cubic perovskite CsGeI₃; DFT-r2SCAN; minimum pair distance r_min around Cs sites: 4.215 Å